DFT results

r2SCAN meta-GGA predicts that SrNi2AsN (Cmcm) has a magnitude of the Ni quadrupole coupling constant of 9.27 MHz, a highest-frequency Ni NQR line of 5.00 MHz, a principal EFG component V_zz at the As site of -3.29 ×10²¹ V/m², a η of the EFG at As of 0.78, a magnitude of the As quadrupole coupling constant of 24.7 MHz and a highest-frequency As NQR line of 13.5 MHz.
r2SCAN meta-GGA gives PdLaAsO (P4/nmm) a magnitude of the As quadrupole coupling constant of 20.5 MHz, a highest-frequency As NQR line of 10.2 MHz, a principal EFG component V_zz at the O site of 0.53 ×10²¹ V/m², a η of the EFG at O of 0.00, a magnitude of the O quadrupole coupling constant of 0.327 MHz and a highest-frequency O NQR line of 0.098 MHz.
r2SCAN meta-GGA predicts that IrLaB (Cmce) has a magnitude of the B quadrupole coupling constant of 1.89 MHz and a highest-frequency B NQR line of 1.08 MHz.
r2SCAN+rVV10 predicts that C14H12ClNO2S (P-1) has a magnitude of the S quadrupole coupling constant of 39.1 MHz, a highest-frequency S NQR line of 21.4 MHz, a principal EFG component V_zz at the Cl site of 34.5 ×10²¹ V/m², a η of the EFG at Cl of 0.08, a magnitude of the Cl quadrupole coupling constant of 68.1 MHz and a highest-frequency Cl NQR line of 34.1 MHz.
r2SCAN meta-GGA predicts that Sc2AsS (R-3m) has a magnitude of the As quadrupole coupling constant of 4.26 MHz, a highest-frequency As NQR line of 2.13 MHz, a principal EFG component V_zz at the S site of -0.96 ×10²¹ V/m², a η of the EFG at S of 0.00, a magnitude of the S quadrupole coupling constant of 1.60 MHz and a highest-frequency S NQR line of 0.802 MHz.
r2SCAN meta-GGA gives MoNi3Zn2 (P4/mmm) a magnitude of the Zn quadrupole coupling constant of 3.30 MHz and a highest-frequency Zn NQR line of 0.990 MHz.
r2SCAN meta-GGA gives Al4Ir2RuLa (R-3m) a magnitude of the Ru quadrupole coupling constant of 25.2 MHz and a highest-frequency Ru NQR line of 7.55 MHz.
r2SCAN+U predicts that TiNiZnO4 (P4122) has a magnitude of the Ni quadrupole coupling constant of 2.51 MHz, a highest-frequency Ni NQR line of 1.26 MHz, a principal EFG component V_zz at the Ti site of -0.76 ×10²¹ V/m², a η of the EFG at Ti of 0.08, a magnitude of the Ti quadrupole coupling constant of 4.54 MHz and a highest-frequency Ti NQR line of 0.972 MHz.
r2SCAN meta-GGA predicts that In4Au3Ba2Ge (P-4m2) has a magnitude of the Ge quadrupole coupling constant of 49.7 MHz and a highest-frequency Ge NQR line of 8.29 MHz.
r2SCAN+U predicts that CrCaSrF7 (Pnma) has a magnitude of the Ca quadrupole coupling constant of 2.10 MHz, a highest-frequency Ca NQR line of 0.444 MHz, a principal EFG component V_zz at the Cr site of -1.57 ×10²¹ V/m², a η of the EFG at Cr of 0.49, a magnitude of the Cr quadrupole coupling constant of 5.71 MHz and a highest-frequency Cr NQR line of 2.96 MHz.
r2SCAN+rVV10 gives InK3Sb2 (Ibam) a magnitude of the Sb quadrupole coupling constant of 333 MHz and a highest-frequency Sb NQR line of 99.5 MHz.
r2SCAN meta-GGA predicts that Mg2ScTa3N6 (C2/m) has a magnitude of the Sc quadrupole coupling constant of 3.90 MHz and a highest-frequency Sc NQR line of 0.808 MHz.
r2SCAN+U gives CoBiBa2O6 (I4/mmm) a magnitude of the Bi quadrupole coupling constant of 281 MHz, a highest-frequency Bi NQR line of 46.9 MHz, a principal EFG component V_zz at the Co site of 9.84 ×10²¹ V/m², a η of the EFG at Co of 0.00, a magnitude of the Co quadrupole coupling constant of 100 MHz and a highest-frequency Co NQR line of 21.4 MHz.
r2SCAN meta-GGA predicts that Al2Nb2Ti (P4/mbm) has a magnitude of the Nb quadrupole coupling constant of 32.8 MHz, a highest-frequency Nb NQR line of 5.27 MHz, a principal EFG component V_zz at the Al site of 0.60 ×10²¹ V/m², a η of the EFG at Al of 0.17, a magnitude of the Al quadrupole coupling constant of 2.14 MHz and a highest-frequency Al NQR line of 0.638 MHz.
r2SCAN meta-GGA predicts that AgCu2Sc2 (P4/mbm) has a magnitude of the Cu quadrupole coupling constant of 24.7 MHz, a highest-frequency Cu NQR line of 12.5 MHz, a principal EFG component V_zz at the Ag site of 13.7 ×10²¹ V/m² and a η of the EFG at Ag of 0.00.
r2SCAN meta-GGA predicts that CsSrN9 (C2/c) has a magnitude of the Sr quadrupole coupling constant of 15.3 MHz and a highest-frequency Sr NQR line of 2.43 MHz.
r2SCAN meta-GGA gives Ga2MnSc6 (P-62m) a magnitude of the Ga quadrupole coupling constant of 44.4 MHz and a highest-frequency Ga NQR line of 22.2 MHz.
r2SCAN meta-GGA predicts that Sc6As2P3S (C2/m) has a magnitude of the S quadrupole coupling constant of 1.34 MHz and a highest-frequency S NQR line of 0.674 MHz.
r2SCAN+rVV10 predicts that HfTlLiCl6 (P-31c) has a magnitude of the Cl quadrupole coupling constant of 12.4 MHz and a highest-frequency Cl NQR line of 6.30 MHz.
r2SCAN meta-GGA predicts that CrGeON (P4/mmm) has a magnitude of the Ge quadrupole coupling constant of 32.7 MHz, a highest-frequency Ge NQR line of 5.44 MHz, a principal EFG component V_zz at the O site of 1.77 ×10²¹ V/m², a η of the EFG at O of 0.00, a magnitude of the O quadrupole coupling constant of 1.09 MHz and a highest-frequency O NQR line of 0.328 MHz.
r2SCAN meta-GGA gives RhCrTi2 (P4/mmm) a magnitude of the Cr quadrupole coupling constant of 10.3 MHz, a highest-frequency Cr NQR line of 5.17 MHz, a principal EFG component V_zz at the Rh site of 7.89 ×10²¹ V/m² and a η of the EFG at Rh of 0.00.
r2SCAN meta-GGA gives AlSr2SbS5 (Cmc21) a magnitude of the Sb quadrupole coupling constant of 229 MHz and a highest-frequency Sb NQR line of 68.8 MHz.
r2SCAN meta-GGA predicts that CuZrHf (Cmcm) has a magnitude of the Zr quadrupole coupling constant of 3.54 MHz, a highest-frequency Zr NQR line of 0.967 MHz, a principal EFG component V_zz at the Cu site of -3.63 ×10²¹ V/m², a η of the EFG at Cu of 0.00, a magnitude of the Cu quadrupole coupling constant of 19.3 MHz and a highest-frequency Cu NQR line of 9.66 MHz.
r2SCAN meta-GGA gives Al3CoMn2 (P4/mmm) a magnitude of the Co quadrupole coupling constant of 16.2 MHz and a highest-frequency Co NQR line of 3.46 MHz.